crystal & symmetry & functional & remark & excess enthalpy over a mechanical mixture of Fm$\bar{3}$m ScAs and Fm$\bar{3}$m LaAs [meV atom⁻¹] \\
\hline
cubic As4 La1 Sc3 & Pm$\bar{3}$m & GGA-PBE & doubtful: it includes the strain energy of another functional's geometry & 136.7 \\